* Mo(110) with no preadsorbed species, band of the C-H stretch of CH bonded to two C and Co (the lower in wavenumber of 2 such; 2 modes per cell) at the reacting site after the step CoCp(CO)2 → Co(C5H5)(CO)* + CO*, cell area 1.1 nm²: DFT-PBEsol (remark: such values missed their lab check in r2SCAN+rVV10; the product may have lower forms) mean harmonic wavenumber weighted by IR intensity 3022 cm-1
* otherwise H-terminated Si(001)-2×1, band of the Si-C stretch of CH3 bonded to Si (one mode per cell) at the reacting site after the step SiH3CH3(g) → SiH3* + CH3* (at the two atoms of one dimer (bare Si and bare Ge)), cell area 2.4 nm²: DFT-PBEsol (remark: the product may have lower forms) harmonic wavenumber 681 cm-1
* wurtzite OZn, Zn-site Si next to Zn-site Mg, charge +2, Cs symmetry, local vibrational mode: the 3rd highest of 9 found about its light atoms: PBEsol at r2SCAN's lattice (remark: its lab check passed, but had no case like this; further local modes may be missing) harmonic wavenumber 800 cm-1
* β-Si₃N₄(10-10) with NH₂ and NH coverages of 4.5 and 4.5 nm⁻², band of the twist of NH2 bonded to Hf and Si (mixed with the wag of NH2 bonded to Hf and Si; one mode per cell) at the reacting site after the step N-H* + HfCl4 → N-HfCl3* + HCl, cell area 1.3 nm²: r2SCAN+rVV10 (remark: such values missed their lab check in r2SCAN+rVV10; the product may have lower forms) harmonic wavenumber 1096 cm-1, harmonic frequency with H replaced by D 839 cm-1